Computed values

Fe13Si2 [P-1], (011) surface by DFT (r2SCAN) -> surface energy per unit area 2.40 J m⁻²
orthorhombic MoV(112) [Imma, no. 74] by DFT (r2SCAN) -> surface energy per unit area 2.91 J m⁻²
orthorhombic AuPdV(101) [Imm2, no. 44] by DFT (r2SCAN) -> surface energy per unit area 1.78 J m⁻²
tetragonal Mn<sub>2</sub>SiTi(001) [I4/mmm, no. 139] by DFT (r2SCAN) -> surface energy per unit area 1.69 J m⁻²
Mn2RhPt [Pmmm], (012) surface by DFT (r2SCAN) -> surface energy per unit area 1.93 J m⁻²
hexagonal S<sub>9</sub>Sc<sub>4</sub>Zr<sub>5</sub>(20-23) [P-6m2, no. 187] by r2SCAN+rVV10 -> surface energy per unit area 1.58 J m⁻²
cubic BaO<sub>3</sub>Ta(100) [Pm-3m, no. 221] by DFT (PBEsol) -> surface energy per unit area 1.29 J m⁻²
triclinic HfLa<sub>2</sub>LiO<sub>9</sub>TiY(01-1) [P-1, no. 2] by DFT (r2SCAN) -> surface energy per unit area 1.28 J m⁻²
cubic BaFe<sub>3</sub>NaO<sub>6</sub>(110) [Ia-3, no. 206] by r2SCAN+U -> surface energy per unit area 0.62 J m⁻²
InMo3F12 [P21/c], (100) surface by DFT (r2SCAN) (remark: may be polar) -> surface energy per unit area 0.89 J m⁻²
hexagonal Al<sub>5</sub>Mn<sub>3</sub>Y<sub>4</sub>(0001) [P-6m2, no. 187] by DFT (r2SCAN) -> surface energy per unit area 1.29 J m⁻²
NiTh4N4 [I4/mmm], (114) surface, no spin by DFT (r2SCAN) -> surface energy per unit area 1.59 J m⁻²
NbWFe4 [P63mc], (0001) surface by DFT (PBEsol) -> surface energy per unit area 3.38 J m⁻²
orthorhombic CrGdNiSi<sub>4</sub>Sm(001) [Pmmn, no. 59] by DFT (r2SCAN) -> surface energy per unit area 1.55 J m⁻²
K6PbMgSc4S12 [P2/m], (131) surface by DFT (r2SCAN) -> surface energy per unit area 0.33 J m⁻²
tetragonal As<sub>3</sub>Au(100) [I-42d, no. 122] by r2SCAN+rVV10 -> surface energy per unit area 0.48 J m⁻²